r²SCAN+rVV10 run on atomic bromine adsorbed on the clean (111) facet of Ir, areal density of adsorbates: 0.98 nm⁻² finished: shortest adsorbate–surface Br–Ir distance = 2.59 Å